reaction Mo(PhEt)2* + O* → Mo(cyclo[C(CHCH3)CHCHCHCHCH])(PhEt)* + OH* on Mo(321) precovered with 7.8 O per nm², 1.67 nm² cell, PhEt: ethylbenzene by rev-vdW-DF2 (remark: this method missed its lab check on clean surfaces' barriers; a pose with a barely broken bond is lower; an adsorbate's ring lies on the surface, and has nearly left its metal; an adsorbed state may be short-lived; the layer rearranges into a higher form than its reference, and a lower one may exist; the barrier may be far too high, as the path may not begin at the reactant's lowest pose; only an estimate, as no saddle converged) => energy barrier measured from the isolated adsorbed reactants 1.94 eV
surface reaction CH2CHCHCH2* + O* ⟶ CH2CHCHCH* + OH* on the Rh(100) slab by optB88-vdW//rev-vdW-DF2 (remark: the same calculation in rev-vdW-DF2 missed its lab check) => energy barrier measured from the isolated adsorbed reactants 1.22 eV
reaction Ru(C2H5)Cp(CO)2* + H* → Ru(C2H5)(CO)2* + CpH* on Ru(10-15) precovered with 11.8 H per nm², 1.69 nm² cell by r2SCAN+rVV10//rev-vdW-DF2 (remark: the same calculation in rev-vdW-DF2 missed its lab check on clean surfaces' barriers; only an estimate, as no saddle converged) => energy barrier measured from the isolated adsorbed reactants 2.88 eV